Crystal, Space group, Case, Functional, Calculated band gap Eg [eV], measured
MgCd2Te3, Cc, "(010) surface, 6.9 Å film", HSE06, 2.6, -
β-BaZrF6(110), -, 9.5 Å thick layer, HSE06, 8.6, -
orthorhombic ZrPtGe(001), Pnma, 3.8 Å thick layer, HSEsol, 0.0, -
tetragonal CaMnNiP2, I-4m2, -, HSE06, 0.0, -
cubic SrRhAs(001), P2_13, 6.5 Å thick layer, optB88-vdW, 0.0, -
monoclinic Hf2VS4Te2, C2/m, -, HSE06+D3(BJ), 0.0, -
cubic MgZrRuRh(110), F-43m, 8.9 Å thick layer, GGA-PBEsol, 0.0, -
orthorhombic TiIr(010), Cmcm, 12.2 Å thick layer, r²SCAN-L, 0.0, "bulk TiIr (phase not stated): band gap 0 eV (a metal, no gap)"
cubic HfAu2Zn(110), Fm-3m, 9.2 Å thick layer, WC, 0.0, -
tetragonal Ti8MnFe5Pd2, I4/mmm, -, BEEF-vdW, 0.0, -
Ni2AuIn2, P4/mbm, "(100) surface, 10.3 Å film", HSE06, 0.0, -
monoclinic SrPt2As2(010), P2_1/c, 8.9 Å thick layer, HSE06, 0.0, "bulk SrPt2As2 (CaBe2Ge2 type, P4/nmm): band gap 0 eV (a metal, no gap)"
monoclinic AsSe2, C2/m, "2D sheet, 2L", PBEsol+D3, 0.7, -
triclinic Bi8S9O3, P1, -, DD-RSH-CAM, 1.9, -
orthorhombic TiPdP(001), Pnma, 14.6 Å thick layer, MS-B86bl, 0.0, -
orthorhombic CsK2Cl3, Immm, -, vdW-DF-C09, 4.9, -
Y5Ga4, C2/m, -, optB88-vdW, 0.0, -
monoclinic Pb4Se3Te, P2_1/m, -, HSE06, 0.9, -
NiFe, I41/amd, "(110) surface, 9.9 Å film", HSE12s, 0.0, -
tetragonal ScTiO(110), P4/nmm, 6.6 Å thick layer, r²SCAN, 0.0, -
half-Heusler HfPtPb, F-43m, "(110) surface, 6.8 Å film", vdW-DF-C09, 0.0, -
Hf4O, -, "slab cut parallel to the (010) plane, ~14 Å thick", HSE12s, 0.0, -
tetragonal CrBr2, P4_2/mnm, -, PBEsol+U, 1.4, -
SrPd2GaSn, P4/nmm, "(100) surface, 4.6 Å film", GGA-PBEsol, 0.0, -